formula	symmetry	system	theory	remark	result
trigonal Ta3TiV2C6	P3m1, #156	B on the C site (B_C) (site 2 of 6), 1 in 24	DFT (PBEsol)	doubtful: the cell isn't fully relaxed	average DOS within approximately ±0.4 eV of the Fermi level 0.403 states/eV per atom
LaPdCuSn2	P21/m	(010) surface, 8.9 Å film	DFT (PBEsol)	-	surface energy per unit area 1.12 J m⁻²
Sc4IrNi2Zn	R-3m	neutral Zn-on-Ir antisite, 32-atom cell	DFT (PBEsol)	-	average DOS within approximately ±0.4 eV of the Fermi level 0.688 states/eV per atom
monoclinic Sr2Ag2In (010) surface	C2/c, #15	9.1 Å film	HSE12s	-	average DOS within approximately ±0.2 eV of the Fermi level 0.547 states/eV per atom
monoclinic Sr3Au2Ge2 (001) surface	C2/m, #12	14.5 Å film	DFT (PBEsol)	-	average DOS within approximately ±0.2 eV of the Fermi level 0.839 states/eV per atom
Ta2Si	I4/mcm	Ag substituting for Ta, 1 in 16	DFT (r2SCAN)	-	cell parameter a 6.178 angstrom; length of lattice vector c 5.035 angstrom; average nearest-neighbor distance at the 15-coordinate dopant site 3.028 angstrom; change in cell volume per atom 0.052 %
Ni3Cu	P4/mmm	(110) surface, 7.0 Å film	hybrid DFT (HSE06)	doubtful: the run may have ended in a false, metastable or unconverged electronic or spin state	E_vac − E_F 4.20 eV
monoclinic WMo2S6	Cm, #8	sheet, 2 layers	rVV10	doubtful	electron affinity (EA) 4.53 eV
cubic PdAl	P2_13, #198	W on the Pd site (W_Pd), 1 in 16	DFT (PBEsol)	-	ΔE_sub 3.47 eV
LiCu3MnSe4	P-43m	neutral Cu vacancy, 36-atom cell	DFT (r2SCAN)	-	mean outward displacement of first-shell atoms from the defect site 0.070 angstrom; largest host-atom relaxation distance 0.086 angstrom
rhombohedral Co2NiAl5	R-3m, #166	Hg on the Al site (Hg_Al) (site 3 of 3), 20% Hg	DFT (r2SCAN)	-	average DOS within approximately ±0.4 eV of the Fermi level 0.622 states/eV per atom; DOS spin polarization near E_F -47.04 %; total spin moment per cell 4.185 μ_B; largest local spin magnetic moment μ_spin 1.808 μ_B
hexagonal RbY2TlS4	P-6m2, #187	-	HISS	-	calculated E_g 3.04 eV
BaPd8P2	C2/m	-	DFT (PBEsol)	-	Debye temperature derived from elastic moduli 297.2 K
tetragonal LaTi2Rh2 (100) surface	I4/mmm, #139	4.3 Å film	AM05	-	calculated E_g 0.00 eV
tetragonal Sn4SbAs2	I-42m, #121	In on the Sb site (In_Sb), 1 in 5	DFT (LDA)	-	average DOS within approximately ±0.4 eV of the Fermi level 0.316 states/eV per atom
tetragonal La4Ag3Sn (100) surface	I4/mmm, #139	8.1 Å film	r²SCAN+SOC	-	average DOS within approximately ±0.2 eV of the Fermi level 0.980 states/eV per atom